Formula & Symmetry & Case & lab value & Functional & Remark & Result \\
\hline
Pm-3n Mo3Si(110) on F-43m NbFeSb(110) & - & - & - & r2SCAN+rVV10 & this method failed a lab check: work of separation & ideal work of separation 4.28 J m-2 \\
bcc Ta (100) on top of X$_1$-La$_2$SiO$_5$ (100) & - & - & - & r2SCAN+rVV10 with HSE06 band edges & this method failed a lab check: a barrier's change between two metals on one substrate & electron Schottky barrier 1.40 eV; hole Schottky barrier 4.84 eV \\
cubic InSb (110) on a cubic PrN (100) substrate & - & - & - & r2SCAN+rVV10 with HSE06 band edges & 4f levels left out & hole barrier from InSb into PrN 0.546 eV; electron barrier from PrN into InSb 0.217 eV \\
body-centered tetragonal In (101) on top of fcc Al (100), coincidence cell 4 & - & - & - & r2SCAN+rVV10 & - & ideal work of separation 1.26 J m-2; shortest interatomic distance across the interface 2.96 Å; ΔΦ (In relative to Al) -0.336 eV \\
Al (111) contact to 1L MoSi$_2$N$_4$ & - & - & - & r2SCAN+rVV10 & - & energy per unit area to separate the interface into unrelaxed slabs 0.322 J m-2; interfacial spacing 3.51 Å; work function Φ of the contact 4.13 eV; vacuum level shift on adding the 2D layer -0.423 eV \\
Fm-3m Au(110) on Pm-3m MgAu(110), fit 3 & - & - & - & r2SCAN+rVV10 & - & ideal work of separation 2.33 J m-2; shortest interatomic distance across the interface 2.61 Å; ΔΦ (Au relative to MgAu) 0.898 eV \\
cubic CdSe (110) on a tetragonal Ba$_2$ZrO$_4$ (001) substrate & - & - & - & r2SCAN+rVV10 with HSE06 band edges & - & hole barrier from CdSe into Ba$_2$ZrO$_4$ 0.648 eV; electron barrier from Ba$_2$ZrO$_4$ into CdSe -2.57 eV \\
cubic LaMg (100) on top of monoclinic Ba$_2$ZnO$_3$ (001) & - & - & - & r2SCAN+rVV10 & this method failed a lab check: work of separation & ideal work of separation 1.08 J m-2 \\
cubic SrTl (110) on top of cubic La$_2$O$_3$ (110) & - & - & - & r2SCAN+rVV10 & - & shortest interatomic distance across the interface 2.43 Å; interface dipole Δ 2.11 eV \\
Heusler ScCu$_2$In & Fm-3m, #225 & - & - & r²SCAN & - & r²SCAN adhesion energy per unit area on aluminum (001) 2.67 J m-2; r2SCAN wetting ratio with Al(001) 1.245 \\
MnAl$_3$ & I4/mmm, #139 & non-spin-polarized & MnAl3 (phase not stated): formation enthalpy = -15.3 kcal/mol (298 K) & r²SCAN & - & ΔH$_f$ -0.01 eV per atom \\
P63/mmc Re(10-10) on P21/c La2Si2O7(001) & - & - & - & r2SCAN+rVV10 & - & shortest interatomic distance across the interface 2.04 Å; interface dipole Δ 1.08 eV \\